Computed values

* a free-standing (011) film of 8 cation layers cut from polar orthorhombic (Pca21) ZrO2, polar axis c, with 2 × (O replaced by 2 F) on each face per 38 Å² cell: LDA on r²SCAN+rVV10 geometries (remark: not checked against measurements; it may have no barrier to the lower form; only metastable) vacuum level at the polarization's positive face minus that at its negative face -1.32 eV
* slab model of the orthorhombic Pca21 HfO₂ (101) surface (free-standing, 8 cation layers), polar axis c, with 3 HCl taken up on each face per 36 Å² cell, faces named by its polarization as cut: PBEsol on r²SCAN+rVV10 geometries (remark: not checked against measurements; the film left that phase as it relaxed, and what it became depends on the search; sensitive to the arrangement of H) vacuum level at the polarization's positive face minus that at its negative face -0.27 eV
* slab model of the orthorhombic Pca21 Hf₀.₅Zr₀.₅O₂ (111) surface (free-standing, 5 cation layers), polar axis c, Hf and Zr in alternate planes, with 1 × (O²⁻ added on the positive face and O²⁻ taken off on the negative face) per 45 Å² cell: r²SCAN+rVV10 (remark: not checked against measurements; it may have no barrier to the lower form; only metastable) vacuum level at the polarization's positive face minus that at its negative face 2.94 eV, change in ionisation energy from the bare film (from the bulk band edge, mean of both faces) -0.20 eV